DFT results

[HSE06] α-alumina (R-3c), Ta interstitial (Ta(i)), charge 0, spin 1/2, about C1 symmetry, nucleus: Al with 6 O at 1.83 to 2.05 Å, 2.96 Å from the atom with the most spin (remark: the isotropic part lacks core polarization): ²⁷Al principal hyperfine constant Aii (smallest in magnitude) = 18.8 MHz, intermediate-magnitude principal value of the ²⁷Al hyperfine tensor = 19.1 MHz, ²⁷Al principal hyperfine constant Aii (largest in magnitude) = 20.6 MHz
[HSE06] wurtzite aluminum nitride, B on the Al site paired with a N self-interstitial (B(Al)–N(i)), charge +2, spin 1/2, about Cs symmetry, nucleus: Al with 4 N at 1.85 to 1.94 Å, 2.74 Å from the atom with the most spin, mean of 2 alike (remark: the isotropic part lacks core polarization): ²⁷Al principal hyperfine constant Aii (smallest in magnitude) = 35.9 MHz, intermediate-magnitude principal value of the ²⁷Al hyperfine tensor = 36.4 MHz, ²⁷Al principal hyperfine constant Aii (largest in magnitude) = 48.2 MHz